Relaxed structures from a DFT study of Cd on Ga's site at the threading screw (c-type) dislocation in GaN (P63mc)

They can include metastable forms and reference structures, such as a clean host or a free molecule. Learned potentials proposed many of the starting structures, and made any amorphous part.

The defect in the dipole's cell (CdGa335N336, charge +1), relaxed in r2SCAN:
672
Lattice="17.5781 -19.2567 2.5678 20.6375 19.2567 -2.5087 0 0 10.3674" pbc="T T T"
N 15.375 13.305 -1.4
N 16.966 10.536 -1.343
N 23.313 10.562 -1.3
N 24.894 13.331 -1.288
N 20.139 10.552 -1.244
N 18.544 13.314 -1.193
N 21.72 13.324 -1.161
N 20.111 16.086 -0.951
N 23.29 16.094 -0.988
Ga 13.753 8.702 -0.919
Ga 26.52 8.733 -0.875
Ga 15.346 11.456 -0.807
Ga 15.35 5.954 -0.659
Ga 24.924 5.984 -0.664
Ga 16.944 8.705 -0.686
Ga 23.33 8.726 -0.661
Ga 24.923 11.477 -0.727
Ga 20.137 8.717 -0.597
Ga 18.536 11.46 -0.622
Ga 21.73 11.47 -0.596
Ga 16.93 14.213 -0.58
Ga 18.544 5.965 -0.509
Ga 21.735 5.978 -0.508
Ga 20.123 14.214 -0.463
Ga 23.316 14.221 -0.507
Ga 16.958 3.217 -0.329
Ga 20.144 3.226 -0.278
Ga 23.321 3.242 -0.34
N 4.261 3.235 -0.242
Ga 18.508 16.963 -0.249
Ga 21.696 16.965 -0.225
Ga 12.213 0.477 0.003
Ga 15.39 0.472 -0.015
Ga 18.569 0.472 0.001
Ga 21.735 0.483 0.01
Ga 24.871 0.516 -0.012
N 32.951 3.299 -0.049
N 7.501 3.223 0.075
Ga 2.638 2.286 0.238
N 9.304 0.322 0.282
Ga 23.377 -2.266 0.376
Ga 5.828 2.281 0.368
Ga 34.48 2.282 0.377
N 28.235 -3.178 0.479
Ga 13.832 -2.283 0.472
Cd 31.241 2.031 0.493
N 9.051 5.948 0.509
N 31.225 5.969 0.495
Ga 26.55 -2.247 0.604
N 29.4 3.297 0.74
N 10.618 8.701 0.695
N 29.655 8.742 0.748
Ga 24.974 -5.023 0.778
N 8.956 -3.148 0.778
N 10.731 3.214 0.822
Ga 32.884 5.017 0.844
N 7.43 -5.922 0.925
Ga 12.248 -5.033 0.901
Ga 10.652 -2.271 0.909
Ga 9.048 2.395 0.883
Ga 7.392 5.035 0.882
N 12.221 5.944 0.975
N 28.044 6.005 0.961
N 13.792 8.695 1.036
Ga 10.651 -7.773 1.144
Ga 26.564 -7.788 1.077
N 31.354 -3.15 1.137
N 26.476 8.75 1.079
N 15.39 11.439 1.146
Ga 28.145 -5.011 1.177
Ga 8.983 7.782 1.152
N 24.895 11.505 1.228
N 5.813 -3.163 1.322
N 15.374 5.922 1.297
N 24.895 5.963 1.29
N 16.965 8.687 1.268
N 23.311 8.725 1.292
N 18.554 11.462 1.331
Ga 29.739 -7.791 1.44
Ga 9.065 -4.993 1.363
N 13.8 3.144 1.436
N 26.444 3.183 1.365
Ga 10.581 5.037 1.396
Ga 29.695 5.054 1.37
N 18.552 5.934 1.445
N 21.727 5.95 1.446
N 20.138 8.706 1.356
N 21.724 11.482 1.357
N 16.976 14.221 1.371
N 23.306 14.256 1.447
Ga 7.477 -7.772 1.505
N 34.507 -3.162 1.509
Ga 29.708 -2.194 1.522
Ga 12.164 7.791 1.536
N 20.137 14.238 1.49
N 16.97 3.168 1.628
N 23.314 3.187 1.617
Ga 28.106 7.828 1.566
Ga 13.757 10.536 1.641
Ga 31.321 -5.031 1.669
N 7.173 -0.378 1.692
N 28.191 0.389 1.719
N 20.147 3.18 1.678
Ga 26.518 10.576 1.724
N 18.546 16.997 1.703
N 21.711 17.004 1.729
Ga 5.872 -5.036 1.79
N 4.166 -0.393 1.814
Ga 26.524 5.068 1.83
Ga 15.35 7.786 1.837
Ga 15.37 13.253 1.831
Ga 7.396 -2.274 1.897
N 1.019 -0.408 1.854
N 36.055 -0.405 1.914
N 32.836 -0.34 1.859
N 15.405 0.402 1.942
Ga 28.1 2.34 1.859
Ga 13.757 5.037 1.869
Ga 24.928 7.817 1.857
Ga 16.952 10.527 1.887
Ga 23.331 10.562 1.93
Ga 24.923 13.321 1.941
N 12.243 0.321 1.966
N 18.582 0.42 1.957
N 21.765 0.425 1.968
N 24.951 0.42 1.951
Ga 18.546 7.792 1.996
Ga 21.738 7.806 2.004
Ga 20.14 10.546 1.986
Ga 18.543 13.284 2.034
Ga 32.888 -2.272 2.137
N 29.451 -0.26 2.097
Ga 12.225 2.254 2.053
Ga 16.953 5.045 2.096
Ga 23.334 5.063 2.089
Ga 21.73 13.302 2.068
Ga 4.24 -2.283 2.196
N 2.624 2.349 2.194
Ga 20.146 5.053 2.163
Ga 23.313 16.057 2.239
N 15.438 -16.028 2.304
N 18.628 -16.023 2.252
N 17.011 -2.332 2.273
N 20.204 -2.325 2.257
N 23.406 -2.324 2.335
Ga 8.779 0.359 2.312
Ga 15.384 2.295 2.315
Ga 24.918 2.323 2.289
N 5.813 2.37 2.317
N 34.427 2.359 2.348
Ga 20.122 16.043 2.276
N 13.829 -2.347 2.425
Ga 18.563 2.302 2.395
Ga 21.743 2.31 2.395
N 17.009 -13.284 2.502
N 20.218 -13.286 2.512
N 18.611 -5.067 2.48
N 21.809 -5.064 2.529
N 18.611 -10.546 2.604
N 17.012 -7.805 2.627
N 20.213 -7.806 2.613
N 15.414 -5.072 2.578
N 26.633 -2.337 2.585
Ga 2.592 0.461 2.594
Ga 5.702 0.47 2.603
N 13.806 -13.261 2.657
N 23.429 -13.294 2.697
N 15.409 -10.537 2.683
N 21.817 -10.548 2.683
N 25.006 -5.052 2.734
Ga 13.854 -0.451 2.748
Ga 17.005 -0.451 2.696
Ga 20.178 -0.445 2.699
Ga 23.358 -0.434 2.724
Ga 26.544 -0.424 2.719
Ga 34.465 0.46 2.671
Ga 37.645 0.456 2.664
Ga 31.353 0.628 2.725
Ga 17.032 -16.975 2.803
N 13.809 -7.803 2.794
N 23.413 -7.803 2.752
N 31.157 2.489 2.831
N 7.433 5.038 2.835
N 32.848 5.107 2.81
N 25.015 -10.555 2.917
N 12.199 -10.528 2.914
N 12.223 -5.07 2.855
N 10.666 -2.359 2.878
N 8.98 2.227 2.853
N 26.6 -7.804 3.032
Ga 18.614 -3.2 2.973
Ga 21.798 -3.192 3.009
Ga 4.2 3.21 2.984
Ga 15.418 -14.223 3.12
Ga 18.608 -14.22 3.06
N 10.608 -7.76 3.101
N 28.197 -5.071 3.135
Ga 15.442 -3.206 3.06
Ga 10.806 -0.496 3.084
N 9.031 7.761 3.11
Ga 21.793 -14.222 3.152
Ga 17.016 -11.468 3.235
Ga 20.201 -11.466 3.239
Ga 17.026 -5.957 3.199
Ga 20.206 -5.952 3.177
Ga 24.992 -3.17 3.18
Ga 32.849 3.234 3.237
Ga 15.431 -8.711 3.34
Ga 18.613 -8.711 3.253
Ga 21.796 -8.708 3.32
Ga 23.387 -5.944 3.306
N 9.011 -4.974 3.325
Ga 12.295 -3.224 3.347
Ga 7.374 3.165 3.293
N 29.619 5.073 3.324
Ga 13.833 -11.457 3.389
Ga 23.383 -11.468 3.404
N 29.784 -7.803 3.397
Ga 13.849 -5.965 3.379
N 10.63 4.971 3.36
Ga 24.971 -8.713 3.535
N 7.433 -7.745 3.462
N 29.915 -2.484 3.48
N 12.205 7.753 3.494
N 28.062 7.816 3.522
Ga 12.238 -8.7 3.572
Ga 26.552 -5.958 3.599
N 31.412 -5.091 3.618
N 13.792 10.525 3.597
Ga 10.651 -11.465 3.69
Ga 10.652 -5.93 3.727
N 5.844 -4.973 3.748
Ga 28.172 -3.246 3.692
Ga 8.979 5.927 3.736
Ga 31.289 5.964 3.716
N 26.484 10.574 3.679
N 27.973 2.272 3.819
N 13.8 4.99 3.827
N 26.466 5.048 3.789
N 15.379 7.763 3.792
N 24.897 7.805 3.812
N 16.969 10.53 3.84
N 15.384 13.29 3.783
Ga 9.064 -8.689 3.909
Ga 28.149 -8.715 3.866
N 7.425 -2.157 3.857
Ga 29.663 3.236 3.912
N 18.556 7.777 3.949
Ga 10.572 8.698 3.923
N 20.142 10.548 3.939
N 23.313 10.563 3.884
N 24.894 13.332 3.896
Ga 29.748 -5.973 4.025
Ga 9.064 -3.16 3.991
N 12.253 2.189 4.002
Ga 10.605 3.167 4.046
N 23.309 5.038 4.043
N 21.728 7.792 3.957
Ga 29.703 8.728 3.975
N 18.553 13.303 3.987
N 21.723 13.322 4.022
N 32.987 -2.274 4.079
Ga 29.754 -0.722 4.112
N 16.97 5.011 4.05
N 20.143 5.025 4.116
Ga 7.475 -5.927 4.151
N 4.251 -2.231 4.151
N 24.88 2.283 4.242
Ga 12.163 5.942 4.203
Ga 28.106 5.992 4.185
N 20.119 16.08 4.232
N 23.292 16.093 4.195
N 15.387 2.249 4.269
N 18.561 2.264 4.349
N 21.731 2.273 4.349
Ga 13.754 8.699 4.265
Ga 26.518 8.737 4.309
Ga 31.398 -3.317 4.384
Ga 15.35 11.446 4.378
Ga 5.886 -3.177 4.549
N 2.64 0.501 4.547
N 5.838 0.536 4.533
Ga 15.352 5.954 4.525
Ga 24.924 5.989 4.519
Ga 16.946 8.702 4.498
Ga 23.33 8.727 4.523
Ga 24.922 11.478 4.457
N 34.479 0.488 4.625
N 37.666 0.493 4.618
Ga 26.503 3.268 4.588
Ga 20.139 8.715 4.587
Ga 18.54 11.453 4.562
Ga 21.731 11.468 4.588
Ga 16.942 14.195 4.601
Ga 34.527 -3.236 4.729
N 13.763 -0.497 4.703
N 16.974 -0.487 4.65
N 20.162 -0.482 4.653
N 23.33 -0.48 4.678
N 26.452 -0.468 4.687
N 31.264 0.364 4.675
Ga 13.761 3.21 4.664
Ga 18.546 5.963 4.675
Ga 21.736 5.977 4.676
Ga 20.127 14.21 4.72
Ga 23.318 14.221 4.677
N 17.007 -16.916 4.76
Ga 23.325 3.243 4.847
N 18.598 -3.223 4.928
Ga 7.473 -0.405 4.934
Ga 27.992 0.607 4.896
N 4.25 3.239 4.941
Ga 16.961 3.216 4.856
Ga 20.147 3.224 4.907
Ga 18.519 16.953 4.934
N 18.608 -14.174 5.014
N 15.387 -3.224 5.016
N 21.806 -3.222 4.965
N 10.427 -0.349 5.041
Ga 21.7 16.964 4.958
N 15.407 -14.174 5.077
N 21.806 -14.172 5.105
N 20.212 -5.963 5.132
N 25.023 -3.213 5.142
Ga 1.045 -0.461 5.083
Ga 4.241 -0.452 5.052
Ga 32.898 -0.526 5.068
Ga 36.073 -0.471 5.138
N 17.008 -11.438 5.189
N 20.211 -11.439 5.192
N 18.611 -8.701 5.207
N 17.004 -5.961 5.153
Ga 12.197 0.484 5.209
Ga 15.386 0.472 5.173
Ga 18.571 0.471 5.185
Ga 21.745 0.482 5.195
Ga 24.895 0.515 5.164
N 32.837 3.242 5.211
N 13.807 -11.427 5.344
N 15.406 -8.695 5.294
N 21.816 -8.707 5.274
N 13.793 -5.953 5.334
N 23.42 -5.964 5.262
N 12.157 -3.195 5.309
N 7.491 3.226 5.257
N 23.415 -11.459 5.358
N 9.239 0.419 5.406
Ga 2.628 2.288 5.42
Ga 15.408 -16.054 5.528
Ga 18.599 -16.049 5.48
N 12.199 -8.691 5.528
N 25.014 -8.723 5.492
Ga 17.008 -2.282 5.502
Ga 20.196 -2.278 5.484
N 10.606 -11.445 5.648
N 26.616 -5.965 5.557
Ga 23.383 -2.266 5.562
Ga 5.817 2.287 5.555
Ga 34.468 2.268 5.565
Ga 17.011 -13.3 5.73
Ga 20.194 -13.296 5.741
N 10.588 -5.928 5.685
Ga 18.612 -5.033 5.71
N 28.248 -3.187 5.651
Ga 13.823 -2.28 5.656
N 9.052 5.944 5.694
N 31.228 5.978 5.675
Ga 18.608 -10.544 5.834
N 28.197 -8.732 5.823
Ga 20.205 -7.788 5.843
Ga 15.426 -5.035 5.809
Ga 21.797 -5.029 5.758
Ga 26.571 -2.248 5.797
Ga 13.835 -13.289 5.877
Ga 23.379 -13.31 5.922
Ga 15.426 -10.54 5.913
Ga 21.794 -10.546 5.912
N 9.018 -8.689 5.865
Ga 17.02 -7.788 5.857
Ga 31.282 2.324 5.892
N 29.585 3.226 5.873
N 10.618 8.697 5.879
N 29.656 8.736 5.932
Ga 13.834 -7.788 6.023
Ga 23.389 -7.787 5.981
N 29.792 -5.962 5.982
Ga 24.979 -5.02 5.961
N 8.942 -3.143 5.965
N 10.734 3.213 6.019
Ga 32.882 5.047 6.04
Ga 24.976 -10.556 6.145
Ga 12.24 -10.538 6.141
N 7.427 -5.92 6.107
Ga 12.242 -5.025 6.085
Ga 10.631 -2.266 6.122
Ga 9.04 2.396 6.075
Ga 7.389 5.036 6.065
N 28.063 5.973 6.14
N 12.222 5.943 6.159
N 13.793 8.692 6.22
Ga 10.651 -7.769 6.328
Ga 26.564 -7.79 6.26
N 31.394 -3.188 6.311
Ga 8.983 7.78 6.336
N 26.484 8.735 6.264
N 15.393 11.432 6.331
Ga 28.147 -5.019 6.363
N 24.898 11.497 6.412
Ga 9.06 -4.992 6.548
N 5.812 -3.163 6.507
N 26.519 3.162 6.544
Ga 29.713 5.036 6.527
N 15.374 5.918 6.482
N 24.91 5.95 6.475
N 16.967 8.683 6.452
N 20.142 8.701 6.54
N 23.316 8.718 6.477
N 18.558 11.454 6.515
N 21.727 11.478 6.541
Ga 29.739 -7.796 6.624
N 13.799 3.137 6.625
Ga 10.583 5.036 6.587
N 18.555 5.93 6.63
N 21.734 5.944 6.63
N 16.987 14.2 6.554
N 23.309 14.252 6.631
Ga 7.476 -7.77 6.688
N 34.535 -3.191 6.683
Ga 29.738 -2.261 6.705
Ga 12.165 7.789 6.721
Ga 28.114 7.809 6.746
N 20.141 14.233 6.674
N 28.294 0.349 6.842
N 16.974 3.165 6.813
N 23.34 3.179 6.802
Ga 13.758 10.533 6.825
Ga 31.332 -5.05 6.861
N 7.164 -0.377 6.869
N 20.157 3.177 6.862
Ga 26.52 10.567 6.907
N 18.551 16.987 6.889
N 21.716 17 6.913
Ga 5.872 -5.034 6.973
N 1.025 -0.411 7.037
N 4.166 -0.392 7.002
N 32.916 -0.418 7.014
Ga 26.539 5.053 7.021
Ga 15.35 7.783 7.021
Ga 24.933 7.808 7.042
Ga 15.372 13.248 7.014
Ga 7.39 -2.261 7.085
N 36.074 -0.417 7.096
N 15.407 0.396 7.128
N 18.588 0.418 7.141
N 24.987 0.406 7.125
Ga 28.177 2.304 7.052
Ga 13.756 5.032 7.054
Ga 16.954 10.523 7.071
Ga 23.334 10.557 7.114
Ga 24.924 13.315 7.124
N 29.547 -0.326 7.197
N 12.234 0.292 7.157
N 21.778 0.424 7.151
Ga 12.23 2.229 7.245
Ga 18.548 7.789 7.18
Ga 21.742 7.801 7.188
Ga 20.144 10.541 7.171
Ga 18.55 13.274 7.219
Ga 32.924 -2.322 7.32
Ga 16.955 5.042 7.28
Ga 20.15 5.05 7.347
Ga 23.343 5.057 7.274
Ga 21.733 13.299 7.252
N 18.615 -16.021 7.435
Ga 4.242 -2.283 7.379
N 20.207 -2.325 7.44
N 2.625 2.349 7.376
Ga 23.317 16.054 7.423
N 15.406 -16.023 7.484
N 17.014 -2.334 7.456
N 23.41 -2.325 7.519
Ga 8.8 0.347 7.503
Ga 15.386 2.29 7.5
Ga 24.953 2.311 7.467
N 34.472 2.334 7.517
N 5.807 2.372 7.504
Ga 20.128 16.039 7.46
N 13.833 -2.359 7.607
Ga 18.568 2.3 7.579
Ga 21.757 2.308 7.579
N 17.005 -13.286 7.685
N 20.214 -13.285 7.695
N 18.613 -5.068 7.663
N 21.81 -5.064 7.712
N 13.801 -13.275 7.834
N 18.61 -10.547 7.788
N 17.012 -7.808 7.81
N 20.213 -7.807 7.796
N 15.418 -5.077 7.762
N 26.643 -2.349 7.772
Ga 2.596 0.461 7.778
Ga 5.712 0.469 7.786
Ga 31.387 0.476 7.805
Ga 37.654 0.453 7.846
N 23.426 -13.294 7.878
N 15.408 -10.544 7.867
N 21.816 -10.548 7.866
N 23.412 -7.804 7.935
N 25.006 -5.056 7.916
Ga 13.846 -0.462 7.928
Ga 17.007 -0.453 7.878
Ga 20.185 -0.445 7.882
Ga 23.373 -0.435 7.907
Ga 26.571 -0.439 7.933
Ga 34.487 0.438 7.861
N 31.281 2.366 7.853
Ga 17.015 -16.971 7.983
N 13.813 -7.811 7.976
N 12.232 -5.089 8.037
N 8.964 2.262 8.04
N 7.423 5.054 8.019
N 32.846 5.102 7.981
N 25.014 -10.558 8.1
N 12.201 -10.532 8.098
N 10.682 -2.421 8.077
Ga 18.605 -14.22 8.244
N 26.596 -7.813 8.215
Ga 15.446 -3.21 8.243
Ga 18.616 -3.201 8.156
Ga 21.8 -3.192 8.193
Ga 4.199 3.212 8.168
Ga 15.417 -14.224 8.309
Ga 21.789 -14.219 8.335
N 10.61 -7.768 8.284
N 28.186 -5.094 8.319
Ga 10.716 -0.54 8.278
N 9.031 7.764 8.293
Ga 17.016 -11.47 8.42
Ga 20.2 -11.466 8.423
Ga 18.613 -8.712 8.437
Ga 17.029 -5.96 8.383
Ga 20.207 -5.953 8.361
Ga 24.993 -3.174 8.364
Ga 32.912 3.215 8.405
Ga 15.432 -8.717 8.524
Ga 21.795 -8.709 8.504
Ga 23.386 -5.946 8.489
N 9.01 -4.994 8.508
Ga 12.309 -3.245 8.539
Ga 7.372 3.179 8.467
N 10.627 4.974 8.546
N 29.627 5.036 8.491
Ga 13.832 -11.462 8.573
Ga 23.381 -11.469 8.587
N 7.432 -7.752 8.645
N 29.784 -7.81 8.58
Ga 13.855 -5.975 8.562
N 29.896 -2.562 8.622
Ga 24.969 -8.718 8.719
N 12.205 7.753 8.678
N 28.066 7.803 8.701
Ga 12.241 -8.704 8.756
Ga 26.545 -5.969 8.784
N 31.415 -5.106 8.809
N 13.79 10.528 8.781
Ga 10.652 -11.462 8.878
Ga 10.657 -5.938 8.909
N 5.844 -4.982 8.931
Ga 28.166 -3.272 8.883
Ga 8.976 5.93 8.917
Ga 31.294 5.944 8.906
N 26.486 10.57 8.862
Ga 28.148 -8.718 9.049
N 7.43 -2.181 9.043
N 27.951 2.213 8.997
N 13.796 4.989 9.01
N 26.469 5.032 8.977
N 15.378 7.764 8.976
N 24.898 7.8 8.996
Ga 9.063 -8.694 9.092
N 18.554 7.779 9.132
N 21.727 7.794 9.14
Ga 10.572 8.7 9.106
Ga 29.747 -5.98 9.207
Ga 9.075 -3.181 9.164
Ga 29.688 -0.781 9.237
N 12.239 2.182 9.19
Ga 10.566 3.15 9.191
Ga 29.559 3.259 9.194
N 16.968 5.013 9.234
N 23.307 5.037 9.227
Ga 29.703 8.722 9.16
Ga 7.474 -5.936 9.335
N 33.007 -2.336 9.262
N 4.256 -2.235 9.334
N 20.141 5.027 9.3
N 24.867 2.275 9.416
Ga 12.159 5.939 9.386
Ga 28.102 5.985 9.379
N 15.383 2.249 9.453
N 18.558 2.265 9.532
N 21.725 2.273 9.531
Ga 31.382 -3.316 9.563
Ga 5.886 -3.187 9.73
N 31.302 0.132 9.68
N 2.651 0.499 9.731
N 5.868 0.522 9.724
N 16.976 -0.488 9.833
N 20.156 -0.483 9.835
N 34.487 0.471 9.818
N 37.676 0.488 9.801
Ga 13.753 3.209 9.843
Ga 26.498 3.242 9.776
N 17.017 -16.918 9.939
Ga 34.54 -3.261 9.917
N 13.777 -0.504 9.886
N 23.31 -0.482 9.859
N 26.392 -0.485 9.892
N 18.598 -3.225 10.111
N 21.801 -3.224 10.149
Ga 7.508 -0.439 10.098
Ga 28.018 0.481 10.107
N 18.607 -14.174 10.198
N 15.393 -3.229 10.199
Ga 32.916 -0.574 10.229
Ga 4.254 -0.457 10.231
N 15.405 -14.179 10.265
N 21.804 -14.17 10.289
N 17.005 -5.963 10.337
N 20.211 -5.964 10.315
N 25.009 -3.224 10.324
Ga 1.054 -0.464 10.266
Ga 36.083 -0.476 10.322
N 10.497 -0.427 10.266
N 17.007 -11.44 10.373
N 20.21 -11.439 10.376
N 18.61 -8.702 10.39
N 23.416 -5.967 10.446
N 23.411 -11.453 10.542
N 13.807 -11.433 10.526
N 15.406 -8.699 10.477
N 21.815 -8.707 10.458
N 13.798 -5.962 10.519
N 12.178 -3.214 10.501
Ga 15.428 -16.061 10.717
Ga 18.604 -16.05 10.664
N 12.199 -8.697 10.712
N 25.013 -8.722 10.676
N 26.613 -5.964 10.744
Ga 17.01 -2.283 10.685
Ga 20.194 -2.278 10.668
N 10.604 -11.46 10.835
Ga 17.01 -13.301 10.915
Ga 20.192 -13.295 10.925
N 10.591 -5.933 10.869
Ga 18.611 -5.034 10.893
Ga 21.795 -5.03 10.941
Ga 18.607 -10.544 11.018
N 9.019 -8.694 11.049
N 28.196 -8.73 11.007
Ga 17.02 -7.789 11.041
Ga 20.204 -7.788 11.027
Ga 15.428 -5.038 10.992
Ga 13.831 -13.295 11.072
Ga 23.374 -13.302 11.106
Ga 15.425 -10.543 11.098
Ga 21.791 -10.544 11.096
Ga 13.834 -7.793 11.207
Ga 23.387 -7.788 11.165
N 29.788 -5.956 11.165
Ga 24.976 -10.555 11.328
Ga 12.239 -10.545 11.326
